According to SOGGA, Ni<sub>2</sub>Ge<sub>3</sub>O<sub>8</sub> (space group C2/m) (remark: doubtful) has a hole mass (harmonic mean over directions) of 1.973 m_e.

At the r2SCAN+rVV10 level, GeSn2Se6 (space group C2/m) (remark: doubtful) shows a hole mass (harmonic mean over directions) of 0.433 m_e.

At the BEEF-vdW level, AlNaTe<sub>2</sub> (space group P-3m1) shows a hole mass (harmonic mean over directions) of 0.394 m_e, a shear modulus (Hill average) of 19.99 GPa, a Young's modulus (Hill average) of 50.61 GPa, an elastic constant C11 of 74.11 GPa and an elastic constant C12 of 27.14 GPa.

At the DFT (PBEsol) level, BaAlInO4 (space group P63) (remark: doubtful) shows a hole mass (harmonic mean over directions) of 2.568 m_e.

At the vdW-DF-cx level, ScInAl2N4 (space group R3m) shows a hole mass (harmonic mean over directions) of 0.683 m_e.

According to TM, Al<sub>6</sub>PAs<sub>5</sub> (space group P-4m2) has a hole mass (harmonic mean over directions) of 0.287 m_e.

At the r2SCAN+D4 level, ThCs<sub>2</sub>Br<sub>6</sub> (space group P-3m1) (remark: doubtful) shows a hole mass (harmonic mean over directions) of 1.553 m_e.

According to DFT (LDA), Nb<sub>2</sub>Mg<sub>2</sub>O<sub>7</sub> (space group C2/m) has a hole mass (harmonic mean over directions) of 1.468 m_e.

At the r2SCAN+rVV10+SOC level, Sc<sub>2</sub>S<sub>2</sub>Se (space group R-3m) shows a hole mass (harmonic mean over directions) of 0.528 m_e.

At the rVV10 level, Sn<sub>3</sub>Ge<sub>3</sub>Se<sub>2</sub>Te<sub>4</sub> (space group Cm) (remark: doubtful: the cell's symmetry or starting geometry may have kept it from a lower structure) shows a hole mass (harmonic mean over directions) of 0.216 m_e.

According to MS-PBEl, In<sub>2</sub>Se<sub>5</sub> (space group I4/m) (remark: doubtful) has a hole mass (harmonic mean over directions) of 0.883 m_e.

At the PBEsol+U level, ordered Ba<sub>0.5</sub>Ca<sub>0.5</sub>MoO<sub>4</sub> (space group I-4) (remark: doubtful) shows a hole mass (harmonic mean over directions) of 2.460 m_e.

At the WC level, MgCaSe<sub>2</sub> (space group P4/mmm) shows a hole mass (harmonic mean over directions) of 0.315 m_e.

At the DFT (PBEsol) level, BiBa<sub>2</sub>SbO<sub>2</sub>Te<sub>3</sub> (space group Cm) (remark: doubtful) shows a hole mass (harmonic mean over directions) of 0.276 m_e.

According to DFT (r2SCAN), ZrMgNa<sub>2</sub>S<sub>4</sub> (space group P2/m) has a hole mass (harmonic mean over directions) of 0.703 m_e.

At the TASK level, ordered Sc<sub>0.5</sub>Ga<sub>0.25</sub>Al<sub>0.25</sub>N (space group P3m1) shows a hole mass (harmonic mean over directions) of 3.623 m_e.

At the HISS level, Ga3AlP3Sb (space group R3m) shows a hole mass (harmonic mean over directions) of 0.226 m_e and a highest zone-centre vibration of the computed cell of 420.4 cm⁻¹.

According to DFT (LDA), ordered Rb<sub>0.6</sub>Li<sub>0.4</sub>I (space group Immm) has a hole mass (harmonic mean over directions) of 0.856 m_e.

According to r2SCAN+D3(BJ), Ca2AlNO2 (space group Cmc21) (remark: doubtful) has a hole mass (harmonic mean over directions) of 4.444 m_e.

At the r2SCAN+D3(BJ) level, VNb<sub>3</sub>O<sub>10</sub> (space group Pm) (remark: doubtful) shows a hole mass (harmonic mean over directions) of 3.564 m_e.

According to DFT (r2SCAN), ordered CdS<sub>0.4</sub>Te<sub>0.6</sub> (space group I-4m2) has a hole mass (harmonic mean over directions) of 0.259 m_e.

At the TASK level, Co<sub>2</sub>AgBO<sub>4</sub> (space group I-42m) (remark: not the ground state) shows a hole mass (harmonic mean over directions) of 2.780 m_e and a largest spin moment on one atom of 2.647 μB.

At the DFT (r2SCAN) level, RbSnS2F (space group P21/m) (remark: doubtful) shows a hole mass (harmonic mean over directions) of 2.582 m_e.

According to DFT (PBEsol), Ba2Ti3O8 (space group C2/m) has a hole mass (harmonic mean over directions) of 1.909 m_e and a highest zone-centre vibration of the computed cell of 677.8 cm⁻¹.